First-principles data

| compound | space group | functional | remark | result |
|---|---|---|---|---|
| RhPCl2 | P3m1 | r2SCAN+rVV10 | - | hole effective mass (harmonic mean over directions) 1.325 m_e |
| ordered Au2C3Se1.5S1.5 | P1 | PBEsol+D3(BJ) | doubtful: it includes the strain energy of another functional's geometry | mixing energy relative to Au2C3S3 and Au2C3Se3 in the P-1 structure 4.354 meV atom⁻¹ |